DFT results

## clean (110) surface of tungsten, SiH3(NSi2H6) adsorbed on a full inhibitor layer of butanethiol (bound by BuSH → C4H9S* + ½ H2; 6.1 per nm²), less one molecule per cell,, lateral cell area 1.48 nm², under 10 Pa of gas
transition-state theory on optB88-vdW//r²SCAN+rVV10 results
remark: not checked against measurements; the reference layer relaxed to a lower form; with estimated vibrations
lg θeq for molecular adsorption at 250 °C, with no reactions considered: -7.2